With r2SCAN meta-GGA, we obtain for ZnO (P63mc) with Ge on 6.25% of the Zn sites (2.6×10²¹ cm⁻³) (periodic array of neutral dopants, at the undoped r2SCAN lattice, site symmetry m, no spin-orbit coupling) (remark: not checked against measurements; one dopant per cell can't show mixed charge states) a number of delocalized host-band carriers per dopant atom of 0.00.